{"compound": "rearranged SiClI3⁺ → SiI3⁺ + Cl (gas phase)", "method": "ωB97M-V//ωB97X-D3(BJ)", "remark": "not checked against measurements", "dissociation energy (T = 0 K) [eV]": 2.28}
{"compound": "CF3CH⁺ (rearranged) + F dissociation channel of gas-phase CF3CHF⁺", "system": "parent molecule: 1,2,2,2-tetrafluoroethyl radical", "method": "ωB97M-V//ωB97X-D3(BJ)", "remark": "not checked against measurements", "dissociation energy (T = 0 K) [eV]": 3.17}
{"compound": "gas-phase dissociation RhMeCl2⁺ → RhCl2 + CH3⁺", "method": "ωB97M-V//ωB97X-D3(BJ)", "remark": "not checked against measurements; a ground state's spin is unsure", "dissociation energy (T = 0 K) [eV]": 2.07}
{"compound": "gas-phase dissociation Si(vinyl)F2⁻ → Si(vinyl)F + F⁻", "method": "ωB97M-V//ωB97X-D3(BJ)", "remark": "not checked against measurements", "dissociation energy (T = 0 K) [eV]": 3.42}
{"compound": "gas-phase dissociation Ta(NtBu)(OH)3⁺ → Ta(NtBu)(OH)2 + OH⁺", "method": "ωB97M-V//ωB97X-D3(BJ)", "remark": "not checked against measurements", "dissociation energy (T = 0 K) [eV]": 10.33}
{"compound": "WO2F⁻(g) → WOF(g) + O⁻(g)", "method": "ωB97M-V//ωB97X-D3(BJ)", "remark": "not checked against measurements", "dissociation energy (T = 0 K) [eV]": 8.17}
{"compound": "the gas-phase dissociation HfBr(NMe2)3⁻ → Hf(NMe2)3 + Br⁻", "method": "ωB97M-V//ωB97X-D3(BJ)", "remark": "not checked against measurements; the ion is at best metastable; a dipole-bound anion wouldn't show in this basis", "dissociation energy (T = 0 K) [eV]": 1.43}
{"compound": "the gas-phase dissociation FeF2⁻ → FeF⁻ + F", "method": "ωB97M-V//ωB97X-D3(BJ)", "remark": "not checked against measurements", "dissociation energy (T = 0 K) [eV]": 5.77}
{"compound": "the gas-phase dissociation HO2⁻ → OH⁻ + O", "system": "parent molecule: hydroperoxyl radical", "method": "ωB97M-V//ωB97X-D3(BJ)", "remark": "not checked against measurements", "dissociation energy (T = 0 K) [eV]": 2.08}
{"compound": "gas-phase dissociation PtMe3⁺ → PtMe2⁺ + CH3", "method": "ωB97M-V//ωB97X-D3(BJ)", "remark": "not checked against measurements", "dissociation energy (T = 0 K) [eV]": 3.02}
{"compound": "gas-phase dissociation InH2(SMe)⁻ → InH2 + SMe⁻", "method": "ωB97M-V//ωB97X-D3(BJ)", "remark": "not checked against measurements", "dissociation energy (T = 0 K) [eV]": 2.03}
{"compound": "gas-phase dissociation c-C3F6O⁻ (rearranged) → C2F3O⁻ (SMILES F[C]1OC1(F)F) + CF3", "system": "parent molecule: hexafluoropropylene oxide", "method": "ωB97M-V//ωB97X-D3(BJ)", "remark": "not checked against measurements", "dissociation energy (T = 0 K) [eV]": 3.60}